Relaxed structures from a DFT study of these cases:
- interstitial O in Al5Mo (R-3c)
- interstitial O next to a vacancy of Al in Al5Mo (R-3c)
- interstitial O next to a vacancy of Mo in Al5Mo (R-3c)

They can include metastable forms and reference structures, such as a clean host or a free molecule. Learned potentials proposed many of the starting structures, and made any amorphous part.

A periodic cell (Al160Mo32O), relaxed in r2SCAN:
193
Lattice="-9.8072 5.6622 8.7385 9.8072 5.6622 8.7385 0 11.3244 -8.7385" pbc="T T T"
Al -0.846 9.958 -6.552
Al 1.607 11.275 -6.552
Mo -0.002 5.664 -4.37
Al -0.005 8.512 -4.422
Al -2.433 12.735 -4.422
Al 2.438 12.726 -4.422
Mo 4.903 14.153 -4.37
Al 0 11.324 -4.291
Al 0.762 7.024 -2.173
Al -1.615 8.528 -2.185
Al 0.931 9.713 -2.185
Al -1.861 11.324 -2.185
O 0 11.324 -2.185
Al 3.229 11.324 -2.185
Al -4.105 12.815 -2.173
Al 0.931 12.936 -2.185
Al -1.615 14.121 -2.185
Al 3.343 14.134 -2.173
Al 0 2.828 -0.061
Al -2.45 7.072 -0.057
Al 2.455 7.08 -0.061
Al -4.903 11.32 -0.061
Al 0 11.324 -0.079
Al 4.908 11.329 -0.057
Al -7.358 15.573 -0.061
Al -2.458 15.572 -0.057
Al 2.448 15.573 -0.061
Al 7.359 15.572 -0.061
Mo -4.901 8.492 0.001
Mo 0.005 8.463 0.018
Mo 4.903 8.496 0.001
Mo -2.48 12.751 0.018
Mo 2.476 12.759 0.018
Mo -0.002 16.985 0.001
Al -0.003 5.651 0.063
Al -2.433 9.914 0.053
Al 2.438 9.922 0.053
Al -0.005 14.137 0.053
Al -4.912 14.164 0.063
Al 4.915 14.158 0.063
Al -0.761 1.416 2.187
Al -3.29 2.872 2.188
Al 1.615 2.876 2.184
Al -0.845 4.206 2.181
Al 4.061 4.203 2.185
Al -3.222 5.662 2.185
Al 1.68 5.662 2.185
Al -5.745 7.122 2.186
Al -0.845 7.118 2.188
Al 4.061 7.122 2.184
Al 1.615 8.448 2.185
Al -3.29 8.452 2.181
Al 6.512 8.45 2.186
Al -5.67 9.909 2.184
Al -0.761 9.908 2.182
Al 4.133 9.912 2.181
Al -8.198 11.368 2.185
Al -3.299 11.364 2.185
Al 1.607 11.374 2.182
Al 6.515 11.365 2.185
Al -5.743 12.701 2.185
Al -0.846 12.691 2.182
Al 4.065 12.696 2.188
Al 8.965 12.701 2.188
Al -8.124 14.15 2.184
Al -3.22 14.159 2.188
Al 1.683 14.161 2.185
Al 6.587 14.152 2.181
Al -5.742 15.615 2.181
Al -0.843 15.61 2.181
Al 4.064 15.61 2.185
Al -3.292 16.946 2.185
Al 1.609 16.943 2.184
Al 6.509 16.947 2.184
Al -5.675 18.399 2.188
Al -0.767 18.401 2.186
Al -4.904 5.663 4.309
Al -0.003 5.674 4.306
Al 4.904 5.663 4.308
Al -7.355 9.908 4.308
Al -2.451 9.909 4.306
Al 2.451 9.91 4.306
Al 7.355 9.908 4.309
Al 4.895 14.147 4.306
Al -4.892 14.153 4.306
Al -0.001 14.155 4.306
Al -2.451 18.402 4.309
Al 2.451 18.402 4.308
Mo -4.901 2.832 4.368
Mo 0.005 2.861 4.352
Al 2.455 4.244 4.431
Al -2.45 4.252 4.427
Mo -2.455 7.081 4.37
Mo 2.454 7.081 4.37
Al -4.904 8.494 4.428
Al 0 8.497 4.43
Al 4.903 8.493 4.428
Mo -4.902 11.322 4.37
Mo 0 11.324 4.373
Mo 4.902 11.32 4.37
Al -7.359 12.739 4.431
Al -2.449 12.739 4.43
Al 2.449 12.738 4.43
Al 7.349 12.739 4.427
Mo -7.332 15.552 4.352
Mo -2.447 15.572 4.37
Mo 2.449 15.571 4.37
Mo 7.327 15.56 4.352
Al -4.9 16.982 4.427
Al 0 16.986 4.428
Al 4.904 16.991 4.431
Al 0.762 4.3 6.542
Al -6.464 14.177 6.542
Al 5.702 15.496 6.542
Al -4.139 4.254 6.554
Al 5.685 4.255 6.551
Al -6.514 5.707 6.553
Al -1.614 5.711 6.554
Al 3.298 5.712 6.554
Al 8.199 5.707 6.553
Al -8.964 7.033 6.553
Al -4.063 7.037 6.554
Al 5.747 7.037 6.553
Al 0.842 7.051 6.557
Al -6.586 8.491 6.553
Al -1.685 8.495 6.555
Al 3.221 8.496 6.555
Al 8.122 8.491 6.553
Al -8.965 9.935 6.551
Al -4.06 9.949 6.555
Al 5.744 9.95 6.554
Al 0.843 9.954 6.555
Al -6.509 11.275 6.554
Al -1.608 11.28 6.555
Al 3.293 11.279 6.555
Al 8.193 11.276 6.554
Al -4.122 12.732 6.557
Al 0.766 12.74 6.555
Al 5.669 12.733 6.554
Al -1.607 14.199 6.555
Al 3.28 14.191 6.557
Al -4.054 15.529 6.554
Al 0.839 15.528 6.555
Al -1.681 16.987 6.554
Al 3.212 16.987 6.554
Al -4.054 18.444 6.554
Al 0.839 18.445 6.553
Al -1.607 19.775 6.553
Al 3.28 19.783 6.551
Mo -4.905 5.667 8.738
Mo 4.905 5.665 8.738
Al -4.904 8.493 8.68
Al -0.002 8.494 8.681
Al 4.904 8.493 8.68
Mo -7.354 9.906 8.738
Mo -2.45 9.91 8.739
Mo 2.45 9.909 8.739
Mo 7.352 9.905 8.738
Al -2.45 12.741 8.681
Al 2.452 12.737 8.681
Mo 0.001 14.154 8.739
Al 0 16.987 8.68
Mo -2.447 18.401 8.738
Mo 2.449 18.402 8.738
Al -7.356 7.076 8.802
Al -2.452 7.078 8.799
Al 2.452 7.078 8.8
Al 7.357 7.078 8.802
Al -4.903 11.324 8.8
Al 0 11.324 8.801
Al 4.903 11.324 8.799
Al -2.451 15.571 8.799
Al 2.451 15.571 8.8
Al -0.001 19.819 8.802
Al 4.137 7.078 10.924
Al -3.295 8.536 10.922
Al 1.609 8.537 10.923
Al -0.843 9.864 10.923
Al 4.062 9.865 10.922
Al -3.219 11.324 10.923
Al 1.686 11.324 10.923
Al -0.843 12.784 10.923
Al 1.609 14.112 10.923
Al -0.767 15.572 10.922
Al 0 11.324 13.046
Mo 0.001 8.495 13.108
Mo -2.45 12.739 13.108
Mo 2.45 12.74 13.108
Al -2.45 9.907 13.165
Al 2.452 9.911 13.165
Al -0.002 14.154 13.165
Al 0.765 9.909 15.291
Mo 0 11.324 17.474

A periodic cell (Al159Mo32O), relaxed in r2SCAN:
192
Lattice="-9.8072 5.6622 8.7385 9.8072 5.6622 8.7385 0 11.3244 -8.7385" pbc="T T T"
Al -0.765 12.75 -6.528
Al 0.001 8.487 -4.484
Al -2.458 12.735 -4.429
Al 2.439 12.733 -4.444
Mo 4.864 14.131 -4.395
Al -0.009 11.304 -4.318
Al -1.608 5.631 -2.188
Al 0.773 7.082 -2.199
Al -1.609 8.536 -2.195
Al 0.838 9.863 -2.196
Al -1.686 11.323 -2.188
Al 3.215 11.318 -2.196
Al -4.071 12.78 -2.182
Al 0.833 12.776 -2.192
Al -6.507 14.111 -2.187
Al -1.617 14.11 -2.185
Al 3.281 14.099 -2.2
Al 5.649 15.537 -2.217
Al 0.766 15.57 -2.181
Al 0.017 2.851 -0.059
Al -2.452 7.083 -0.064
Al 2.45 7.079 -0.067
Al -4.907 11.325 -0.064
Al -0.002 11.321 -0.065
Al 4.892 11.314 -0.067
Al -7.403 15.537 -0.082
Al -2.455 15.569 -0.061
Al 2.456 15.569 -0.064
Mo -2.449 4.255 0
Mo -0.002 8.494 -0.008
Mo 4.897 8.485 -0.003
Mo -7.277 12.698 -0.016
Mo -2.446 12.738 0
Mo 2.439 12.737 -0.004
Mo 7.244 12.672 -0.001
Al 7.294 15.439 -0.016
Mo -4.912 16.983 -0.001
Mo 0.003 16.987 0.006
Mo 4.94 16.972 -0.012
Mo 0.05 0.147 0.059
Al 0.004 5.668 0.058
Al -2.455 9.909 0.059
Al 2.448 9.907 0.057
Al 4.874 14.127 0.053
Al -4.905 14.151 0.059
Al -0.003 14.154 0.065
Al -8.211 14.177 2.065
Al 8.98 15.563 2.125
Al 1.606 2.85 2.173
Al -3.29 2.88 2.192
Al -0.836 4.214 2.188
Al 4.052 4.197 2.179
Al -3.219 5.666 2.187
Al 1.684 5.66 2.185
Al -5.746 7.124 2.182
Al -0.843 7.122 2.183
Al 4.06 7.117 2.184
Al 1.609 8.449 2.182
Al -3.297 8.453 2.186
Al -5.681 9.916 2.178
Al -0.77 9.909 2.183
Al 4.131 9.905 2.182
Al 6.516 11.349 2.192
Al -3.297 11.369 2.183
Al 1.608 11.366 2.184
Al -5.756 12.709 2.187
Al -0.842 12.698 2.189
Al 4.068 12.692 2.182
Al 6.593 14.122 2.195
Al -3.224 14.153 2.184
Al 1.688 14.155 2.184
Al -5.78 15.591 2.169
Al -0.843 15.618 2.191
Al 4.078 15.609 2.182
Al -8.202 16.934 2.181
Al -3.314 16.936 2.187
Al 1.614 16.94 2.192
Al 6.561 16.923 2.17
Al -5.686 18.391 2.182
Al -0.768 18.399 2.195
Al 4.159 18.388 2.182
Al -4.903 5.664 4.307
Al 0 5.666 4.311
Al 4.897 5.655 4.299
Al -7.358 9.924 4.292
Al -2.451 9.911 4.311
Al 2.451 9.909 4.309
Al 7.361 9.909 4.298
Al -4.906 14.157 4.301
Al 0.004 14.161 4.31
Al 4.904 14.151 4.305
Al -2.463 18.389 4.306
Al 2.458 18.398 4.31
Mo -4.89 2.828 4.365
Mo -0.006 2.84 4.374
Al 2.445 4.241 4.426
Al -2.449 4.251 4.434
Mo -7.346 7.085 4.358
Mo -2.449 7.081 4.372
Mo 2.451 7.08 4.373
Mo 7.344 7.096 4.358
Al -4.905 8.498 4.428
Al 0 8.494 4.433
Al 4.901 8.497 4.426
Mo -4.901 11.324 4.367
Mo 0.001 11.322 4.372
Mo 4.9 11.321 4.369
Al -2.45 12.74 4.432
Al 2.452 12.739 4.431
Al 7.383 12.738 4.414
Al -7.372 12.761 4.402
Mo -7.358 15.562 4.363
Mo -2.452 15.562 4.367
Mo 2.455 15.564 4.366
Mo 7.352 15.568 4.372
Al -4.922 16.969 4.422
Al 4.917 16.982 4.425
Mo 0.011 19.808 4.384
Al 0.013 16.997 4.454
Al 8.178 5.816 6.524
Al -8.958 7.039 6.539
Al 5.738 7.036 6.541
Al -6.59 8.501 6.546
Al -8.962 9.959 6.546
Al 5.75 9.955 6.549
Al -6.514 11.295 6.541
Al -4.135 12.744 6.55
Al 5.679 12.744 6.544
Al -6.515 14.194 6.543
Al 3.231 16.979 6.541
Al -4.075 18.439 6.531
Al -4.14 4.246 6.554
Al -6.528 5.701 6.555
Al -1.611 5.708 6.559
Al 3.304 5.7 6.552
Al -4.067 7.031 6.553
Al 0.846 7.035 6.56
Al -1.687 8.492 6.56
Al 3.221 8.493 6.556
Al 8.133 8.525 6.551
Al -4.064 9.953 6.556
Al 0.843 9.955 6.56
Al -1.608 11.281 6.559
Al 3.296 11.283 6.557
Al 0.766 12.746 6.556
Al -1.608 14.202 6.554
Al 3.293 14.198 6.553
Al -4.061 15.536 6.554
Al 0.843 15.55 6.566
Al 5.745 15.53 6.551
Al -1.695 16.989 6.559
Al 0.844 18.478 6.597
Al -1.596 19.738 6.591
Al 0.742 21.229 6.587
O -1.061 21.337 7.534
Al -4.905 8.492 8.673
Al 0.002 8.493 8.684
Al 4.913 8.495 8.675
Mo -7.347 9.925 8.733
Mo -2.449 9.906 8.748
Mo 2.455 9.905 8.742
Al -2.452 12.74 8.678
Al 2.451 12.743 8.678
Mo 4.907 14.15 8.735
Mo -0.001 14.161 8.737
Al -0.009 17.084 8.659
Al -7.349 7.087 8.793
Al -2.456 7.075 8.808
Al 2.461 7.073 8.805
Al 7.367 7.114 8.814
Al -4.902 11.325 8.801
Al 0 11.326 8.812
Al 4.907 11.325 8.801
Al -2.455 15.566 8.797
Al 2.446 15.579 8.799
Al -0.803 18.427 10.814
Al -3.3 8.534 10.934
Al 1.617 8.533 10.933
Al -0.844 9.87 10.945
Al 4.062 9.861 10.928
Al -3.215 11.316 10.934
Al 1.683 11.325 10.932
Al -0.836 12.79 10.932
Al -3.294 14.111 10.92
Al 1.61 14.125 10.919
Al -0.765 15.61 10.902
Al 1.596 17.064 10.901
Al 0.006 11.316 13.081
Mo -0.003 16.985 13.101
Al -2.459 9.872 13.203
Al 2.456 9.908 13.181
Al 0.004 14.166 13.16

A periodic cell (Al159Mo32O), relaxed in r2SCAN:
192
Lattice="-9.8072 5.6622 8.7385 9.8072 5.6622 8.7385 0 11.3244 -8.7385" pbc="T T T"
O 0 8.493 -6.412
Al 0 8.493 -4.491
Al -2.458 12.744 -4.437
Al 2.447 12.738 -4.442
Al -0.007 11.296 -4.341
Al 0.762 7.078 -2.21
Al -1.607 8.541 -2.21
Al 0.844 9.861 -2.21
Al -1.684 11.33 -2.196
Al 3.214 11.326 -2.193
Al -4.073 12.778 -2.181
Al 0.834 12.771 -2.2
Al 5.718 12.778 -2.197
Al -6.506 14.109 -2.173
Al -1.614 14.112 -2.188
Al 3.28 14.114 -2.192
Al 0.766 15.57 -2.181
Al 5.685 15.556 -2.167
Al 0.003 2.857 -0.066
Al -2.45 7.081 -0.072
Al 2.448 7.078 -0.072
Al -4.882 11.309 -0.066
Al 0.002 11.321 -0.072
Al 4.879 11.314 -0.066
Al -7.446 15.528 -0.07
Al 7.438 15.514 -0.07
Al -2.451 15.57 -0.061
Al 2.452 15.571 -0.061
Mo -0.001 0.155 -0.022
Mo -2.459 4.261 -0.001
Mo 0 8.493 -0.013
Mo 4.895 8.481 -0.001
Mo -7.221 12.663 -0.022
Mo -2.436 12.739 -0.001
Mo 2.434 12.74 -0.005
Mo 7.221 12.662 -0.022
Mo -4.909 16.985 0.001
Mo 4.908 16.982 0.001
Al 0.002 5.67 0.054
Al -2.446 9.904 0.054
Al 2.444 9.906 0.054
Al 4.89 14.148 0.054
Al -4.899 14.156 0.067
Al -0.001 14.155 0.062
Al -8.006 14.138 2.08
Al 8.922 15.724 2.08
Al -0.777 1.47 2.182
Al -3.3 2.885 2.187
Al 1.608 2.871 2.176
Al -0.846 4.227 2.187
Al 4.059 4.204 2.185
Al -3.225 5.67 2.188
Al 1.683 5.663 2.185
Al -5.745 7.123 2.185
Al -0.843 7.123 2.181
Al 4.058 7.112 2.188
Al 1.608 8.449 2.181
Al 6.507 8.439 2.187
Al -3.292 8.451 2.185
Al -5.673 9.912 2.176
Al -0.766 9.908 2.181
Al 4.118 9.894 2.187
Al 6.471 11.332 2.182
Al -3.272 11.359 2.187
Al 1.61 11.366 2.185
Al -5.694 12.678 2.182
Al -0.833 12.698 2.188
Al 4.065 12.697 2.176
Al -3.206 14.155 2.187
Al 1.685 14.154 2.185
Al 6.586 14.155 2.16
Al -5.73 15.628 2.181
Al -0.836 15.619 2.194
Al 4.064 15.61 2.185
Al -8.197 16.945 2.16
Al -3.288 16.948 2.187
Al 1.611 16.941 2.193
Al 6.493 16.951 2.181
Al -0.768 18.401 2.203
Al -4.911 5.664 4.313
Al 0 5.666 4.312
Al 4.906 5.655 4.313
Al -7.355 9.914 4.297
Al -2.449 9.907 4.312
Al 2.448 9.907 4.312
Al 7.355 9.901 4.301
Al -4.897 14.159 4.301
Al 0.005 14.161 4.313
Al 4.908 14.153 4.297
Al -2.452 18.406 4.32
Al 2.449 18.4 4.32
Mo -4.906 2.838 4.372
Mo -0.002 2.837 4.369
Mo 4.897 2.837 4.367
Al 2.448 4.248 4.428
Al -2.456 4.252 4.434
Mo -7.347 7.08 4.367
Mo -2.447 7.081 4.371
Mo 2.446 7.08 4.371
Mo 7.351 7.072 4.372
Al -4.901 8.496 4.428
Al 0 8.493 4.433
Al 4.901 8.487 4.434
Mo -4.898 11.323 4.369
Mo 0.001 11.319 4.371
Mo 4.899 11.32 4.369
Al -2.445 12.741 4.434
Al 2.453 12.736 4.428
Al 7.383 12.748 4.398
Al -7.376 12.76 4.398
Mo -7.321 15.582 4.369
Mo -2.444 15.57 4.372
Mo 2.45 15.562 4.367
Mo 7.329 15.595 4.369
Al -4.902 16.986 4.43
Al 4.903 16.988 4.43
Mo 0 19.818 4.403
Al 0.012 17.003 4.466
Al -8.955 7.061 6.541
Al -6.58 8.505 6.546
Al -8.961 9.956 6.546
Al -6.519 11.294 6.538
Al 8.193 11.279 6.542
Al 5.685 12.739 6.538
Al -6.509 14.195 6.542
Al 3.3 14.186 6.546
Al 5.747 15.523 6.546
Al 3.237 16.965 6.541
Al -4.142 4.248 6.557
Al -6.533 5.701 6.571
Al -1.611 5.706 6.558
Al 3.299 5.703 6.554
Al 8.197 5.713 6.565
Al -4.066 7.032 6.554
Al 0.844 7.035 6.559
Al 5.747 7.029 6.557
Al -1.685 8.492 6.559
Al 3.219 8.491 6.558
Al 8.133 8.486 6.558
Al 5.748 9.949 6.55
Al -4.062 9.954 6.557
Al 0.841 9.953 6.559
Al -1.608 11.282 6.558
Al 3.296 11.281 6.557
Al -4.135 12.744 6.55
Al 0.767 12.746 6.554
Al -1.605 14.203 6.557
Al -4.06 15.54 6.558
Al 0.848 15.547 6.571
Al -1.691 16.982 6.565
Al 0.858 18.487 6.628
Al -1.581 19.74 6.628
Al 0.723 21.226 6.628
Mo -0.001 5.668 8.746
Al -4.904 8.493 8.677
Al 0 8.493 8.685
Al 4.904 8.495 8.678
Mo -7.347 9.924 8.734
Mo -2.447 9.907 8.746
Mo 2.447 9.906 8.746
Al -2.453 12.739 8.678
Al 2.452 12.74 8.677
Mo 4.912 14.14 8.734
Mo 0.002 14.161 8.74
Al 0.008 17.086 8.668
Al -7.355 7.093 8.793
Al -2.453 7.079 8.805
Al 2.452 7.076 8.805
Al 7.353 7.082 8.805
Al -4.903 11.325 8.8
Al 0.002 11.325 8.805
Al 4.904 11.324 8.8
Al -2.454 15.567 8.805
Al 2.465 15.563 8.793
Al -0.916 18.267 10.819
Al -5.676 7.078 10.924
Al 4.129 7.081 10.926
Al -3.296 8.537 10.932
Al 1.611 8.537 10.941
Al -0.843 9.866 10.941
Al 4.054 9.869 10.932
Al -3.218 11.316 10.932
Al 1.686 11.326 10.932
Al -0.842 12.775 10.926
Al 1.612 14.117 10.924
Al -0.764 15.55 10.919
Al 1.611 17.028 10.898
Al 0.003 11.323 13.058
Mo -0.008 16.951 13.108
Al -2.444 9.89 13.204
Al 2.432 9.912 13.204
Al -0.001 14.155 13.169

A periodic cell (Al159Mo32O), relaxed in r2SCAN:
192
Lattice="-9.8072 5.6622 8.7385 9.8072 5.6622 8.7385 0 11.3244 -8.7385" pbc="T T T"
Mo -0.005 11.324 -8.731
Al 1.585 11.277 -6.521
Al -0.776 12.736 -6.543
Al 0.02 8.521 -4.435
Al -2.449 12.684 -4.4
Al 2.44 12.729 -4.43
Al -0.078 11.316 -4.235
Al -1.601 5.617 -2.181
Al 0.813 7.063 -2.18
Al -1.51 8.466 -2.239
Al 3.288 8.543 -2.182
Al 0.855 9.889 -2.185
Al 3.234 11.325 -2.185
Al -3.989 12.744 -2.168
Al 0.86 12.753 -2.194
Al 5.745 12.788 -2.182
Al -1.588 13.926 -2.168
Al -6.485 14.098 -2.178
Al 3.285 14.108 -2.186
Al 0.745 15.546 -2.179
Al -4.117 15.553 -2.179
O -2.442 9.983 -2.087
Al -2.412 10.048 -0.202
Al -0.001 2.832 -0.058
Al -2.451 7.129 -0.073
Al 2.458 7.081 -0.055
Al -4.888 11.333 -0.058
Al 4.905 11.326 -0.062
Al -0.078 11.365 -0.15
Al -7.351 15.572 -0.062
Al -2.44 15.559 -0.078
Al 2.448 15.569 -0.063
Al 7.353 15.572 -0.086
Mo -2.453 4.252 0
Mo 0.017 8.479 0.006
Mo 7.357 12.742 0.002
Mo 2.472 12.752 0.006
Al -0.005 5.667 0.065
Al 2.433 9.92 0.057
Mo -2.482 12.816 0.1
Al -0.003 14.137 0.06
Al -4.898 14.163 0.069
Al 4.897 14.16 0.063
Al -3.26 8.499 2.124
Al -0.807 9.928 2.129
Al 1.571 11.361 2.145
Al -3.282 2.871 2.203
Al 1.608 2.872 2.188
Al -0.847 4.209 2.189
Al 4.057 4.202 2.187
Al -3.214 5.677 2.183
Al 1.678 5.664 2.184
Al -5.731 7.128 2.191
Al -0.844 7.125 2.183
Al 4.058 7.125 2.185
Al 1.6 8.457 2.184
Al 6.511 8.452 2.187
Al -5.668 9.912 2.185
Al 4.124 9.912 2.177
Al -3.284 11.341 2.17
Al -8.192 11.374 2.189
Al 6.51 11.364 2.185
Al -5.718 12.698 2.177
Al -0.844 12.708 2.196
Al 4.05 12.691 2.18
Al 8.965 12.709 2.197
Al 6.575 14.148 2.17
Al -8.11 14.152 2.183
Al -3.23 14.167 2.207
Al 1.682 14.159 2.186
Al -5.745 15.616 2.184
Al -0.844 15.603 2.179
Al 4.068 15.614 2.19
Al 8.964 15.612 2.181
Al -3.29 16.945 2.18
Al 1.611 16.941 2.187
Al 6.509 16.947 2.173
Al -5.678 18.396 2.192
Al -4.89 5.658 4.307
Al -0.007 5.658 4.308
Al 4.899 5.664 4.308
Al -7.349 9.908 4.308
Al -2.448 9.903 4.288
Al 2.445 9.916 4.295
Al 7.357 9.914 4.309
Al 4.891 14.143 4.298
Al -4.908 14.155 4.307
Al -0.001 14.159 4.306
Mo 7.338 15.559 4.264
Al -2.452 18.404 4.308
Al 2.455 18.403 4.309
Mo -0.001 2.829 4.366
Mo 4.903 2.834 4.37
Al 2.442 4.245 4.435
Mo -7.356 7.077 4.372
Mo -2.452 7.081 4.367
Mo 2.451 7.078 4.369
Mo 7.356 7.078 4.369
Al -4.889 8.493 4.42
Al -0.008 8.5 4.418
Al 4.9 8.497 4.43
Mo -9.799 11.325 4.375
Mo -4.903 11.322 4.379
Mo -0.002 11.322 4.365
Mo 4.895 11.316 4.365
Al -7.342 12.743 4.427
Al -2.458 12.735 4.435
Al 2.444 12.728 4.421
Al 7.348 12.744 4.436
Mo -7.321 15.561 4.361
Mo -2.449 15.581 4.376
Mo 2.444 15.57 4.376
Al -4.897 16.988 4.429
Al 0.001 16.992 4.431
Al 4.913 17.005 4.424
Al -2.442 4.208 4.459
Al 5.663 4.251 6.548
Al 0.833 7.027 6.547
Al 0.839 9.945 6.548
Al 5.663 12.738 6.549
Al 5.592 15.527 6.497
Al -6.503 5.698 6.552
Al -1.616 5.681 6.552
Al 3.286 5.703 6.554
Al -8.96 7.033 6.56
Al -4.06 7.03 6.551
Al 5.744 7.036 6.552
Al -6.58 8.487 6.554
Al -1.682 8.483 6.551
Al 3.216 8.493 6.551
Al 8.122 8.494 6.556
Al -8.961 9.944 6.557
Al -4.057 9.944 6.552
Al 5.747 9.957 6.553
Al -6.507 11.279 6.555
Al -1.613 11.276 6.55
Al 3.291 11.28 6.554
Al -4.136 12.739 6.556
Al 0.762 12.734 6.551
Al -1.612 14.197 6.555
Al 3.24 14.175 6.559
Al -4.064 15.529 6.552
Al 0.828 15.534 6.557
Al -1.685 16.99 6.557
Al 3.208 16.992 6.555
Al 0.842 18.453 6.556
Al -1.607 19.773 6.55
Al 0.773 21.234 6.558
Mo -4.907 5.672 8.74
Mo 0.004 5.665 8.741
Mo 4.905 5.664 8.737
Al -4.904 8.49 8.677
Al 0.001 8.49 8.675
Al 4.906 8.498 8.675
Mo -7.353 9.906 8.739
Mo -2.45 9.909 8.736
Mo 2.45 9.907 8.738
Al -2.451 12.738 8.678
Al 2.448 12.734 8.685
Mo -4.901 14.157 8.737
Mo -0.004 14.154 8.739
Mo 4.872 14.155 8.74
Al 0 16.991 8.682
Mo 2.448 18.401 8.739
Al -7.357 7.069 8.811
Al -2.45 7.071 8.797
Al 2.45 7.076 8.799
Al 7.354 7.081 8.804
Al -4.901 11.321 8.803
Al 0 11.322 8.801
Al 4.909 11.334 8.802
Al -2.45 15.571 8.803
Al 2.453 15.579 8.804
Al 0 19.82 8.806
Al -0.766 7.077 10.924
Al 4.134 7.085 10.92
Al -3.296 8.534 10.92
Al 1.612 8.536 10.925
Al -0.842 9.865 10.922
Al 4.068 9.872 10.923
Al -3.219 11.324 10.924
Al 1.69 11.323 10.927
Al -0.841 12.785 10.925
Al 1.615 14.114 10.923
Al -0.762 15.574 10.926
Al 0.004 11.324 13.049
Mo -0.001 8.498 13.108
Mo 4.891 8.504 13.106
Al -2.453 9.91 13.166
Al 2.457 9.904 13.175
Al 0.003 14.156 13.171
Al -1.605 11.372 15.288
